Calculated properties

NaGaH4 in Cmcm by r2SCAN meta-GGA → crystal density 2.39 g/cm^3, energy relative to the most stable decomposition products 92 meV per atom, cohesive energy per atom 2.28 eV atom⁻¹
Cs2HgPb in Cmcm, #63 by r2SCAN meta-GGA → crystal density 5.82 g/cm^3, energy relative to the most stable decomposition products -3 meV per atom, cohesive energy per atom 1.49 eV atom⁻¹
K2MoBr6 in P4/mnc, #128 by r2SCAN+rVV10 → crystal density 3.99 g/cm^3, energy relative to the most stable decomposition products -54 meV per atom, cohesive energy per atom 3.16 eV atom⁻¹
CdTi(BO3)2 in R-3c by r2SCAN meta-GGA → crystal density 4.52 g/cm^3, energy relative to the most stable decomposition products 16 meV per atom, cohesive energy per atom 6.09 eV atom⁻¹
AuI2Br in P-1, #2 by r2SCAN+rVV10 → crystal density 6.34 g/cm^3, energy relative to the most stable decomposition products 7 meV per atom, cohesive energy per atom 2.10 eV atom⁻¹
SrIr2SiAs in P4/nmm, #129 by r2SCAN meta-GGA → crystal density 10.32 g/cm^3, energy relative to the most stable decomposition products 66 meV per atom, cohesive energy per atom 5.52 eV atom⁻¹, total density of states (TDOS) at EF 0.29 per eV per atom
LiCa2Ga in Pmma, #51 by r2SCAN meta-GGA → crystal density 2.23 g/cm^3, cohesive energy per atom 2.38 eV atom⁻¹, total density of states (TDOS) at EF 0.674 per eV per atom
FeHPO4 in P21 by r2SCAN+U+rVV10 → crystal density 3.54 g/cm^3, energy relative to the most stable decomposition products 41 meV per atom
MgZn2MnO4 in P3m1, #156 by r2SCAN+U+rVV10 → crystal density 4.71 g/cm^3, energy relative to the most stable decomposition products 45 meV per atom
NaBH4S4 in I-4 by r2SCAN meta-GGA → crystal density 1.52 g/cm^3, cohesive energy per atom 3.31 eV atom⁻¹
AuThN in I41/amd, #141 by r2SCAN meta-GGA → crystal density 11.47 g/cm^3, cohesive energy per atom 6.08 eV atom⁻¹
NaCo2Se2 in I4/mmm by r2SCAN meta-GGA → crystal density 5.21 g/cm^3, cohesive energy per atom 3.62 eV atom⁻¹, total density of states (TDOS) at EF 0.41 per eV per atom